Calculated properties

quartz (SiO2) [#154], sulfur–oxygen defect pair (S_O–O_i), charge -1, spin 1/2, about C1 symmetry, nucleus: O with 2 Si at 1.62 Å, 2.77 Å from the atom with the most spin by r²SCAN on HSE06 geometries (remark: this charge is never the stable one; in a test radical the isotropic part was over 25% off the all-electron value) → isotropic ¹⁷O hyperfine coupling a -9.69 MHz, axial ¹⁷O hyperfine coupling b (A∥ = a + 2b) -3.31 MHz
clean InAs(001)-β2(2×4), reaction H2(g) → H* + H* (dissociative adsorption) at the two atoms of one dimer (bare As and bare As), the dimer is a top one, 2.96 nm² cell by r²SCAN+rVV10 (remark: not checked against measurements) → adsorption energy before reaction (negative if bound) -0.09 eV, reaction energy (from the separated reactants to the product) 0.76 eV
monoclinic ZrO2 [P21/c], Hf on Zr's site next to Si on Zr's site, charge -1, spin 1/2, about C1 symmetry, nucleus: Zr with 7 O at 2.03 to 2.31 Å, 2.93 Å from the atom with the most spin by r²SCAN on HSE06 geometries (remark: the isotropic part is numerically unsure by about 3 MHz; the isotropic part lacks core polarization; in a test radical the isotropic part was over 25% off the all-electron value) → isotropic ⁹¹Zr hyperfine coupling a -4.95 MHz
bare CoSi2(111), ending in a Si-Co-Si trilayer, surface Co atom (bonded to 7 Si, and to I of the adsorbate; 0.6 Å below the adsorbate-free surface's top heavy atom) beside reacted TiI4 (split into I3Ti (on Co and Si) and I (on Co and Si)), coverage 0.91 per nm² by RPBE ΔSCF on r²SCAN+rVV10 geometries (remark: its lab check passed, but had no case like this; its calibration, in a metal, may not carry over; other products may be lower) → core-level Co 2p3/2 binding energy (from the Fermi level, calibrated to one measured line) 778.41 eV
gadolinium- and fluorine-doped tetragonal HfO2 (space group P42/nmc) with Gd on 12.5% of the cation sites and F on 6.25% of the anion sites, cell and ions relaxed to zero stress, single Hf28Gd4O60F4 SQS cell by r²SCAN+rVV10 (remark: not checked against measurements; the tetragonal cell is distorted, and is tetragonal only on average) → shortest edge of the pseudocubic cell 5.111 Å, middle edge of the pseudocubic cell 5.128 Å, longest edge of the pseudocubic cell 5.205 Å
MgO [Fm-3m], B on Mg's site next to a vacancy of Mg, charge 0, spin 1/2, about Cs symmetry, nucleus: Mg with 6 O at 2.03 to 2.14 Å, 2.14 Å from the atom with the most spin, mean of 2 alike, the higher in isotropic coupling's size of 2 such by r²SCAN on HSE06 geometries (remark: HSE06, which gave the structure, may spread the hole too far) → quadrupole coupling eQVzz/h of ²⁵Mg 2.25 MHz, net spin on the atom (in its Voronoi cell) -0.005 electrons
bare Pt(111), reaction WF6 → WF5* + F* (dissociative adsorption), 1.07 nm² cell by r²SCAN+rVV10 (remark: its electronic state is in doubt) → W-F distance at the transition state (a bond that the reaction breaks) 2.93 Å, lower bound on the transition state's imaginary frequency 57 cm-1
m-HfO2, magnesium–hydrogen defect pair (Mg_Hf–H_i), spin-polarized, total moment 0 μB at charge state +1 and 1 μB at charge state 0 by DFT (r2SCAN) (remark: one charge is never the lowest (negative U)) → mass-weighted displacement ΔQ between the charge states (+1/0) 4.33 amu^½ Å, largest displacement of an atom between the charge states (+1/0) 0.72 Å
the reaction AlH2(EtCp)* → AlH(EtCp)* + H* on Al-terminated NiAl(100) by RPBE//rev-vdW-DF2 → energy of the transition state relative to the gas-phase reactant -1.16 eV
Fe atom occupying the N lattice site of a freestanding h-BN single layer by rev-vdW-DF2 (remark: the conduction band edge is a weakly bound state; such values missed their lab check) → transition level below conduction band (+1/0) 3.76 eV, transition level below conduction band (0/-1) 0.50 eV
4H-SiC, boron–fluorine defect pair (B_Si–F_i), 4H polytype, charge -1, spin 1/2, on the quasi-cubic site of Si, about C1 symmetry, nucleus: Si with 4 C at 1.83 to 1.89 Å, 4.29 Å from the atom with the most spin by r²SCAN on HSE06 geometries (remark: this charge is never the stable one; the isotropic part lacks core polarization) → isotropic ²⁹Si hyperfine coupling a -31.9 MHz, axial ²⁹Si hyperfine coupling b (A∥ = a + 2b) -3.25 MHz
elementary step CH3CH(CH3)OH* → CH3CH(CH2)OH* + H* on F-covered Ru(0001) with 11.8 preadsorbed F atoms per nm², cell cross-section 1.02 nm^2 by harmonic transition-state theory on RPBE//rev-vdW-DF2 (remark: the barrier may be too high, as the path starts above the reactants' lowest state; any barrier to entering the layer is left out; may be too fast, as any rise to the separated fragments isn't counted) → log10 of the reaction probability per collision from the gas (300 °C, if the layer doesn't block it) -19.7
amorphous oxide of In and Ga in the atomic ratio 1:5, O atom (bonded to 1 In and 2 Ga; 3.56 Å from the defect) (the lower in coupling of 2 such) at an O vacancy holding one H (charge +1; as H on metal; the missing O was bonded to 3 Ga; nearest metals Ga at 1.8 Å, Ga at 1.9 Å, Ga at 2.2 Å, Ga at 3.6 Å and Ga at 3.8 Å) by HSE06 on r²SCAN geometries (remark: such values missed their lab check; a learned potential made the glass) → quadrupole coupling C_Q of ¹⁷O 5.59 MHz
(1-102) face of alpha-phase Al2O3, hydroxylated to 4.1 terminally bound and 4.1 bridge-bonded OH per nm², surface Al atom (bonded to 5 O, and to Cl of the adsorbate; 1.6 Å below the adsorbate-free surface's top heavy atom) beside reacted SiH2Cl2 (split into ClH2Si (on O) and Cl (on Al)), areal coverage of 0.82 per square nanometer by r²SCAN on r²SCAN+rVV10 geometries (remark: other products may be lower) → Bader charge of Al (ground state) 2.50 e, Bader charge of Al (with the core hole, counting its charge) 2.87 e
HfZrO4 [#7], nitrogen–silicon defect pair (N_O–Si_Hf), polar orthorhombic phase, Hf and Zr in alternate (001) planes, charge +3, at a 3-fold site of O, C1 symmetry, local vibrational mode: the 2nd highest of 2 by PBEsol at r²SCAN's lattice (remark: its lab check passed, but had no case like this) → harmonic wavenumber 817 cm-1
CuAu-I ordered InGaAs2, zinc–vacancy defect pair (Zn_Ga–V_As), In and Ga in alternate (001) planes (the real alloy is mostly random), charge 0, atom: As with 1 Zn at 2.39 Å, 1 Ga at 2.45 Å and 2 In at 2.61 Å, 2.4 Å from the defect by PBEsol ΔSCF on r²SCAN geometries (remark: such values missed their lab check; one k-point can split like atoms by about 0.3 eV) → core-level As 3d binding-energy shift (relative to the perfect crystal) -0.22 eV